Simulation summary

Y4CON2 (R-3m) was studied in PBEsol, where its shear modulus equals 101 GPa and its Young modulus equals 248 GPa. B2 Ga1 Li1 O5 (No. 46) was studied in r²SCAN, where its shear modulus equals 66 GPa and its Young modulus equals 169 GPa. MoO3 (I23) was studied in r²SCAN, where its shear modulus equals 32 GPa and its Young modulus equals 76 GPa. Ca1 P2 S4 Y5 (No. 164) was studied in r²SCAN, where its shear modulus equals 58 GPa and its Young modulus equals 142 GPa.